compound, space group, theory, remark, result
AlAsInSb, #17, MACE-MPA-0 (machine-learned potential), -, enthalpy of formation -0.22 eV atom⁻¹
B2PbS3Se, #5, SCAN, doubtful: it includes the strain energy of another functional's geometry, enthalpy of mixing ΔH_mix from the I422 end members PbB2Se4 and PbB2S4 3.499 meV per atom
intermetallic RuRh, #59, DFT-PBEsol, -, total EPC strength λ 0.522; electronic mean free path ℓ at room temperature 5.807 nm
Pt2SSe3, P-3m1, DFT (LDA), doubtful: it relaxed to a cell whose proportions differ from the given one's by over 8%, average volume per atom 18.8 Å^3/atom